| compound | space group | system | functional | VBM depth below vacuum [eV] |
|---|---|---|---|---|
| LaAsO4 | I41/a | (112) surface, ending in O over O, O and O, from the bulk band edges | r2SCAN | 7.45 |